Simulation summary

formula; space group; system; theory; remark; result
Li3FeN2; Ibam; shear strain of +5.4% between the [001] and [100] directions; DFT (PBE); -; "average nearest-neighbor distance ⟨d_NN⟩ 1.980 angstrom; minimum first-shell coordination distance d_min of N 1.894 angstrom; maximum first-shell N–neighbour separation r_max 2.216 angstrom"
HfVO4; Pc; -3% biaxial strain in the (001) plane, other dimensions held; r2SCAN meta-GGA; -; "average nearest-neighbor distance ⟨d_NN⟩ 1.864 angstrom; minimum first-shell coordination distance d_min of O 1.782 angstrom; maximum first-shell O–neighbour separation r_max 2.201 angstrom"
ordered Sn0.5Si0.5O2; Fmmm; lattice parameters set to GeSiO4 values; r2SCAN meta-GGA; -; "average nearest-neighbor distance ⟨d_NN⟩ 1.645 angstrom; average of the 4 shortest interatomic distances from the Sn site 1.833 angstrom"
PbSi4C3Ge2; P3m1; -; DFT (PBEsol); doubtful: the k-mesh, or the interpolation on it, may be too coarse; "average nearest-neighbor distance ⟨d_NN⟩ 2.114 angstrom; average of the 10 shortest interatomic distances from the Pb site 3.172 angstrom"
HfSn3Se6S2; -; sheet, -0.75% biaxial strain in its plane; DFT (PBEsol); -; "average nearest-neighbor distance ⟨d_NN⟩ 2.634 angstrom; thickness t measured between outermost atomic centres 3.251 angstrom; minimum first-shell coordination distance d_min of Sn 2.605 angstrom; maximum first-shell Sn–neighbour separation r_max 2.702 angstrom"
SnGe10Si; Pm; shear strain of +1.5% between the [001] and [010] directions; r2SCAN meta-GGA; -; "average nearest-neighbor distance ⟨d_NN⟩ 2.449 angstrom; minimum first-shell coordination distance d_min of Sn 2.563 angstrom; maximum first-shell Sn–neighbour separation r_max 2.617 angstrom"
As2STe2; -; isolated sheet; DFT (PBEsol); -; "average nearest-neighbor distance ⟨d_NN⟩ 2.713 angstrom; thickness t measured between outermost atomic centres 6.650 angstrom; unit-cell edge length a 3.871 angstrom; average first-shell bond length around the As site 2.751 angstrom"
HfSn3Se8; -; sheet, -2% biaxial strain in its plane; DFT (PBEsol); -; "average nearest-neighbor distance ⟨d_NN⟩ 2.673 angstrom; thickness t measured between outermost atomic centres 3.307 angstrom; minimum first-shell coordination distance d_min of Sn 2.680 angstrom; maximum first-shell Sn–neighbour separation r_max 2.740 angstrom"
Au2Ga2SSe3; P3m1; on the lattice of In2Ga2SSe3; PBE+D3(BJ); -; "average nearest-neighbor distance ⟨d_NN⟩ 2.451 angstrom; average of the 4 shortest interatomic distances from the Au site 2.424 angstrom"
FeNbSe4; P-6m2; +1.5% strain along the [11-20] axis, no transverse cell relaxation; rev-vdW-DF2; -; "average nearest-neighbor distance ⟨d_NN⟩ 2.510 angstrom; minimum first-shell coordination distance d_min of Fe 2.426 angstrom; maximum first-shell Fe–neighbour separation r_max 2.434 angstrom"
ordered SnS0.25Se0.75; Pmmm; lattice parameters set to Ge4SSe3 values; r2SCAN meta-GGA; -; "average nearest-neighbor distance ⟨d_NN⟩ 2.765 angstrom; average of the 6 shortest interatomic distances from the Sn site 2.784 angstrom"
LiAsO3; R-3c; +1.5% biaxial strain in the (0001) plane, other dimensions held; DFT (PBEsol); -; "average nearest-neighbor distance ⟨d_NN⟩ 1.762 angstrom; minimum first-shell coordination distance d_min of Li 2.141 angstrom; maximum first-shell Li–neighbour separation r_max 2.141 angstrom"
LuVHg; Fmm2; -3% biaxial strain in (010), no Poisson relaxation; DFT (PBEsol); -; "average nearest-neighbor distance ⟨d_NN⟩ 2.842 angstrom; minimum first-shell coordination distance d_min of Lu 2.886 angstrom; maximum first-shell Lu–neighbour separation r_max 3.464 angstrom"
TaVO5; Pm; on the lattice of TaNbO5; DFT (PBEsol); -; "average nearest-neighbor distance ⟨d_NN⟩ 1.860 angstrom; average of the 6 shortest interatomic distances from the V site 1.979 angstrom"
W2TaReS8; P-6m2; +2% uniaxial strain along [11-20], other dimensions held; PBE+D3(BJ); -; "average nearest-neighbor distance ⟨d_NN⟩ 2.415 angstrom; minimum first-shell coordination distance d_min of W 2.415 angstrom; maximum first-shell W–neighbour separation r_max 2.432 angstrom"
B2 AlRh; -; lattice parameters set to FeRh values; DFT (PBE); -; "average nearest-neighbor distance ⟨d_NN⟩ 2.606 angstrom; average of the 8 shortest interatomic distances from the Al site 2.606 angstrom"
W3N8; Cmmm; on the lattice of W3O8; DFT (PBE); -; "average nearest-neighbor distance ⟨d_NN⟩ 1.943 angstrom; average first-shell bond length around the N site 2.075 angstrom"
ScGe2SbS5; -; sheet, +2% uniaxial strain along a shortest lattice vector, other dimensions held; DFT (PBE); -; "average nearest-neighbor distance ⟨d_NN⟩ 2.575 angstrom; thickness t measured between outermost atomic centres 12.39 angstrom; minimum first-shell coordination distance d_min of Ge 2.568 angstrom; maximum first-shell Ge–neighbour separation r_max 2.921 angstrom"
high quartz (SiO2); -; +3% biaxial strain in (10-10), no Poisson relaxation; DFT (PBEsol); -; "average nearest-neighbor distance ⟨d_NN⟩ 1.640 angstrom; minimum first-shell coordination distance d_min of O 1.638 angstrom; maximum first-shell O–neighbour separation r_max 1.645 angstrom"
HfZr2N3; P-3m1; lattice parameters set to HfTi2N3 values; r2SCAN meta-GGA; -; "average nearest-neighbor distance ⟨d_NN⟩ 2.161 angstrom; average of the 6 shortest interatomic distances from the Zr site 2.185 angstrom"
Sr2H2ClBr; P4mm; shear strain of +2.25% between the [110] and [001] directions; DFT (PBEsol); -; "average nearest-neighbor distance ⟨d_NN⟩ 2.662 angstrom; minimum first-shell coordination distance d_min of H 2.449 angstrom; maximum first-shell H–neighbour separation r_max 2.489 angstrom"
ordered Hf0.75Ti0.25O2; Amm2; lattice parameters set to Hf3ZrO8 values; r2SCAN meta-GGA; -; "average nearest-neighbor distance ⟨d_NN⟩ 2.005 angstrom; average of the 4 shortest interatomic distances from the Ti site 1.970 angstrom"
La3ScO6; R-3; -1.5% biaxial strain in the (11-20) plane, other dimensions held; DFT (PBE); -; "average nearest-neighbor distance ⟨d_NN⟩ 2.211 angstrom; minimum first-shell coordination distance d_min of La 2.356 angstrom; maximum first-shell La–neighbour separation r_max 2.490 angstrom"
InVSe4; P2_1/c; +1% strain along the [010] axis, no transverse cell relaxation; DFT (PBEsol); -; "average nearest-neighbor distance ⟨d_NN⟩ 2.514 angstrom; minimum first-shell coordination distance d_min of Se 2.446 angstrom; maximum first-shell Se–neighbour separation r_max 2.925 angstrom"